1. Ca3Zr3Sn2C2 (space group P-4m2), +1% biaxial strain in the (100) plane, other dimensions held: GGA-PBEsol density of states within about 0.2 eV of the Fermi energy 0.519 states/eV per atom, energy difference ΔE with respect to the unstrained lattice 2.720 meV per atom, mean in-plane stress (negative in compression) 2.158 GPa
2. RuW₇ (space group Im-3m), uniaxial strain ε = -0.8% along [111]: CHGNet 0.3.0 (machine-learned potential) energy difference ΔE with respect to the unstrained lattice 0.808 meV per atom, longitudinal stress in uniaxial tension (+) or compression (−) -1.976 GPa